{"formula": "amorphous InGaZnO4 (cooled at 270 K/ps)", "case": "O atom (bonded to 1 In and 3 Zn; 3.93 Å from the defect) at an O vacancy (charge 0; the missing O was bonded to 2 In, 1 Ga and 1 Zn; nearest metals Zn at 1.8 Å, In at 1.9 Å, In at 2.7 Å, Ga at 3.3 Å and Ga at 3.5 Å)", "xc": "LAK on r2SCAN geometries", "remark": "such values missed their lab check; a learned potential made the glass; includes a lasting rearrangement of the glass", "¹⁷O quadrupolar coupling constant C_Q [MHz]": -2.46}